Computed values

Crystal & Symmetry & Method & Result \\
\hline
Al$_{3}$CoHf$_{2}$ & No. 194 & DFT-r2SCAN & ⟨V$_{Bader}$⟩(Hf) 16.3 Å3; ⟨V$_{Bader}$⟩(Co) 21.8 Å3; ⟨V$_{Bader}$⟩(Al) 14.1 Å3 \\
Ir$_{5}$TaTi$_{6}$ & No. 65 & DFT-r2SCAN & NN Ti–Ir separation 2.66 Å; NN Ti–Ta separation 2.69 Å \\
KCd2Zn2P3 & R-3m & DFT-r2SCAN & volume 22.4 A^3/atom \\
CuNb(PO4)2 & P21/m & DFT-r2SCAN & abs(C$_{Q}$) for Nb 97.6 MHz; highest-frequency Nb NQR line 16.1 MHz \\
Y2Ir2Ga & Immm & DFT-r2SCAN & formation enthalpy -0.94 eV per atom \\
Zr$_{6}$ON & No. 155 & DFT-r2SCAN & bulk modulus B$_{0}$ 139 GPa \\
PaHgLiCl$_{6}$ & No. 163 & r2SCAN+rVV10 & formation enthalpy -1.85 eV per atom \\
SnCs$_{3}$Sb$_{3}$ & No. 8 & r2SCAN+rVV10 & average net Bader charge per Cs atom 0.69 e; average net Bader charge per Sn atom -0.04 e; average net Bader charge per Sb atom -0.68 e \\
Fe(H$_{2}$PO$_{4}$)$_{2}$·2H$_{2}$O & No. 14 & r2SCAN+U+rVV10 & band gap pressure coefficient -24.9 meV/GPa; calculated band gap volume deformation potential 1.11 eV; calculated hydrostatic deformation potential of the lowest direct gap (dE/d ln V) 1.12 eV; d(log moment)/d(log volume) 0.00; modulus of hydrostatic compression 44.8 GPa \\
Mn$_{6}$LaGe$_{6}$ & No. 71 & DFT-r2SCAN & 4s orbital population per Ge atom (occupied states) 1.5; band center ε_4s − E$_{F}$ of occupied Ge states -8.93 eV; 4p orbital population per Ge atom (occupied states) 3.0; band center ε_4p − E$_{F}$ of occupied Ge states -3.36 eV \\
BiNiSr$_{2}$N & No. 123 & DFT-r2SCAN & ω$_{p}$ 4.38 eV; square root of the mean-square Fermi velocity 7.23 ×10⁵ m/s; electrical resistivity times electron MFP 20.3 ×10⁻¹⁶ Ω m²; smallest principal plasma frequency 1.06 eV; max. plasma freq. 7.43 eV; ρλ product along the best axis 7.19 ×10⁻¹⁶ Ω m² \\
InAgSc & No. 187 & DFT-r2SCAN & formation enthalpy -0.39 eV per atom \\